DFT results

diamond cubic Si (Fd-3m), Sb on Si's site next to a vacancy of Si, charge 0, spin 1/2, about Cs symmetry, nucleus: Si with 3 Si at 2.34 to 2.35 Å, with the most spin
functional: r2SCAN on HSE06 geometries
remark: the ground state is unsure
site spin magnetisation (Voronoi-cell integration): 0.509 electrons

4H-SiC (P63mc), F on C's site next to N on C's site, 4H polytype, charge -1, spin 1/2, on the hexagonal site of C and the quasi-cubic site of C, about C1 symmetry, nucleus: C with 4 Si at 1.87 to 1.93 Å, 4.71 Å from the atom with the most spin
functional: r2SCAN on HSE06 geometries
site spin magnetisation (Voronoi-cell integration): 0.047 electrons